DFT results

1. Al₇Ag₄Ca₃ in No. 12: r²SCAN optical reflectivity R at 450 nm 66 %, optical reflectivity R at 550 nm 66 %, optical reflectivity R at 633 nm 67 %, optical reflectivity R at 650 nm 67 %
2. PtRb₃P₂ in No. 15: r²SCAN+rVV10 optical reflectivity R at 450 nm 27 %, optical reflectivity R at 550 nm 26 %, optical reflectivity R at 633 nm 25 %, optical reflectivity R at 650 nm 25 %
3. Y₂La₂O in No. 123: r²SCAN+rVV10 optical reflectivity R at 450 nm 58 %, optical reflectivity R at 550 nm 63 %, optical reflectivity R at 633 nm 62 %, optical reflectivity R at 650 nm 62 %
4. RhMoW in No. 107: r²SCAN optical reflectivity R at 450 nm 63 %, optical reflectivity R at 550 nm 62 %, optical reflectivity R at 633 nm 64 %, optical reflectivity R at 650 nm 64 %
5. Rh₆Hf₂B in No. 225: r²SCAN optical reflectivity R at 450 nm 51 %, optical reflectivity R at 550 nm 48 %, optical reflectivity R at 633 nm 49 %, optical reflectivity R at 650 nm 50 %
6. CuCaSb in No. 194: r²SCAN optical reflectivity R at 450 nm 53 %, optical reflectivity R at 550 nm 54 %, optical reflectivity R at 633 nm 54 %, optical reflectivity R at 650 nm 54 %
7. Ga₄La₃Si₂ in No. 12: r²SCAN optical reflectivity R at 450 nm 42 %, optical reflectivity R at 550 nm 46 %, optical reflectivity R at 633 nm 55 %, optical reflectivity R at 650 nm 57 %
8. CaPd4ZnSb2 in R-3m: r²SCAN optical reflectivity R at 450 nm 42 %, optical reflectivity R at 550 nm 53 %, optical reflectivity R at 633 nm 55 %, optical reflectivity R at 650 nm 55 %
9. In₇Pt₂Sc in No. 139: r²SCAN optical reflectivity R at 450 nm 58 %, optical reflectivity R at 550 nm 62 %, optical reflectivity R at 633 nm 60 %, optical reflectivity R at 650 nm 59 %
10. Al₃Ni₂CoHf₃ in No. 189: r²SCAN optical reflectivity R at 450 nm 53 %, optical reflectivity R at 550 nm 58 %, optical reflectivity R at 633 nm 58 %, optical reflectivity R at 650 nm 58 %
11. Ga₂Ir₃La in No. 191: r²SCAN optical reflectivity R at 450 nm 53 %, optical reflectivity R at 550 nm 59 %, optical reflectivity R at 633 nm 61 %, optical reflectivity R at 650 nm 62 %
12. IrRhLa₂Ge₂ in No. 26: r²SCAN optical reflectivity R at 450 nm 47 %, optical reflectivity R at 550 nm 46 %, optical reflectivity R at 633 nm 45 %, optical reflectivity R at 650 nm 46 %
13. In₅Rh₆Nb in No. 65: r²SCAN optical reflectivity R at 450 nm 55 %, optical reflectivity R at 550 nm 56 %, optical reflectivity R at 633 nm 55 %, optical reflectivity R at 650 nm 54 %
14. Cu₁₅PtNi₄ in No. 123: r²SCAN optical reflectivity R at 450 nm 60 %, optical reflectivity R at 550 nm 63 %, optical reflectivity R at 633 nm 62 %, optical reflectivity R at 650 nm 63 %
15. LuNi4Au in F-43m: r²SCAN optical reflectivity R at 450 nm 59 %, optical reflectivity R at 550 nm 64 %, optical reflectivity R at 633 nm 67 %, optical reflectivity R at 650 nm 67 %
16. Al₄Ga₂Ag₅ in No. 12: r²SCAN optical reflectivity R at 450 nm 73 %, optical reflectivity R at 550 nm 75 %, optical reflectivity R at 633 nm 76 %, optical reflectivity R at 650 nm 76 %
17. PdHf₆Se₂ in No. 189: r²SCAN optical reflectivity R at 450 nm 50 %, optical reflectivity R at 550 nm 57 %, optical reflectivity R at 633 nm 58 %, optical reflectivity R at 650 nm 59 %
18. AuCu₆Pt in No. 123: r²SCAN optical reflectivity R at 450 nm 58 %, optical reflectivity R at 550 nm 64 %, optical reflectivity R at 633 nm 69 %, optical reflectivity R at 650 nm 70 %
19. CuAuZnAl in F-43m: r²SCAN optical reflectivity R at 450 nm 65 %, optical reflectivity R at 550 nm 65 %, optical reflectivity R at 633 nm 64 %, optical reflectivity R at 650 nm 63 %
20. Al₃Cu₂Ca in No. 191: r²SCAN optical reflectivity R at 450 nm 61 %, optical reflectivity R at 550 nm 64 %, optical reflectivity R at 633 nm 65 %, optical reflectivity R at 650 nm 64 %
21. Al₄IrCoY₂ in No. 38: r²SCAN optical reflectivity R at 450 nm 52 %, optical reflectivity R at 550 nm 51 %, optical reflectivity R at 633 nm 53 %, optical reflectivity R at 650 nm 54 %
22. AlTa₄SiC₂ in No. 187: r²SCAN optical reflectivity R at 450 nm 42 %, optical reflectivity R at 550 nm 51 %, optical reflectivity R at 633 nm 60 %, optical reflectivity R at 650 nm 59 %
23. AlZnCo₂ in No. 123: r²SCAN optical reflectivity R at 450 nm 49 %, optical reflectivity R at 550 nm 48 %, optical reflectivity R at 633 nm 56 %, optical reflectivity R at 650 nm 58 %
24. W₇V in No. 166: r²SCAN optical reflectivity R at 450 nm 51 %, optical reflectivity R at 550 nm 54 %, optical reflectivity R at 633 nm 59 %, optical reflectivity R at 650 nm 59 %